Simulation summary

Mg2Zn2RuMo5N10 in P6_3/mmc, no. 194; r2SCAN; energy of formation -0.6 eV/atom
Li2BaGaAlO2N2 in P2/m, no. 10; LDA; shear modulus 72 GPa; Young's modulus 179 GPa
Tl3InTe4 in I-42m, no. 121; HSE06; calculated band gap 0.3 eV
Zr3B2N2 in P-6m2, no. 187; r2SCAN; bulk modulus 252 GPa
NiSi(BO3)2 in R-3, temperature: 300; Boltzmann equation in r2SCAN+U; mean width of the phonons, as a share of their frequency, at 300 K by the Boltzmann equation in r2SCAN+U 0.77 %; share of the lattice thermal conductivity that is tunnelling between modes at 300 K by the Boltzmann equation in r2SCAN+U 1.37 %
Sc3CO2 in Immm, no. 71; r2SCAN; density 4.29 g/cm³; energy above competing phases -47 meV/atom; cohesive energy 6.78 eV/atom; states at Fermi level 0.22 per eV per atom
Y2AsSe in P4/mmm, no. 123; r2SCAN+rVV10; shear modulus 56 GPa; Young's modulus 139 GPa
CuIn4Se6 in P1, no. 1; r2SCAN; shear modulus 14 GPa; Young's modulus 36 GPa
Nb7V2O10 in P4/mmm, no. 123; r2SCAN+U; net moment 0.0 μB/atom
GaVO4 in P212121; r2SCAN; net moment 0.0 μB/atom
LiIn2Ga4 in Fmmm, no. 69, (111)-oriented surface; r2SCAN; work function 4.2 eV
Li2TiS3 in R-3; r2SCAN; electronic permittivity 9.58; lowest optical vibration at Γ 103 cm⁻¹; highest vibration at Γ, with the longitudinal shift 435 cm⁻¹; lowest polar vibration 117 cm⁻¹; static birefringence 3.78